crystal	space group	theory	electron density-of-states effective mass [mₑ]	300 K effective density of conduction-band states N_C [cm^-3]	energy separation to the next conduction band of the same spin [eV]	energy of the opposite-spin conduction band minimum above the CBM [eV]	hole effective mass m_p* [mₑ]	density of states effective mass of holes [mₑ]
rhombohedral Mg₂UMoO₆	R3	r2SCAN+U	5.8	3.5e+20	0.04	0.26	7.3	13